Calculations on an ordered monolayer of the carboxylic acid C9H18O2 (R-COOH → RCOO* + ½ H2, R = octyl) on clean aluminum (111) surface (4.15 molecules per nm², 2 per cell) with optB88-vdW on rev-vdW-DF2 geometries (remark: this kind of calculation missed its lab check; such changes were mostly too negative; noisy by about 0.05 eV; a thicker slab binds a little more weakly) yield a work function shift ΔΦ on coating of -1.61 eV.
With r2SCAN+rVV10 on rev-vdW-DF2 geometries, we obtain for an ordered monolayer of the carboxylic acid C7H6O2 (R-COOH → RCOO* + ½ H2, R = phenyl) on clean iridium (111) surface (4.49 molecules per nm², 2 per cell) (remark: this kind of calculation missed its lab check; such changes were mostly too negative) a work function shift ΔΦ on coating of -2.35 eV.
Calculations on an ordered monolayer of the phosphonic acid C6H6F9O3P (R-PO(OH)2 → RPO3H* + ½ H2, R = 1H,1H,2H,2H-perfluorohexyl) on bare Au(111) (2.75 molecules per nm², 1 per cell) with BEEF-vdW on rev-vdW-DF2 geometries (remark: this kind of calculation missed its lab check; such changes were mostly too negative; without the herringbone reconstruction) yield a work function shift ΔΦ on coating of 0.95 eV.
Calculations on an ordered monolayer of the carboxylic acid C13H23F3O2 (R-COOH → RCOO* + ½ H2, R = 12,12,12-trifluorododecyl) on clean tantalum (110) surface (4.35 molecules per nm², 1 per cell) with r2SCAN+rVV10 on rev-vdW-DF2 geometries (remark: this kind of calculation missed its lab check; such changes were mostly too negative; a carboxylate has bent over, and binds through its carbon too) yield a work function shift ΔΦ on coating of -0.51 eV.